Calculated properties

| Compound | Case | Theory | Remark | Result |
|---|---|---|---|---|
| atomic H adsorbed on Al/Ni-terminated NiAl(110) precovered with 6.4 CN per nm² | simulation cell of 0.94 nm² in the surface plane | rev-vdW-DF2 | - | minimum bond length from adsorbed-species hydrogen to surface nickel 1.66 Å |
| SiH(NMe2)3 adsorbed on bare Ni(111) | non-dissociative adsorption, θ = 1.20 nm⁻² | rev-vdW-DF2 | at best metastable, as a reacted form is lower in r2SCAN+rVV10 | min. d(H–Ni), adsorbate H to surface Ni 1.63 Å |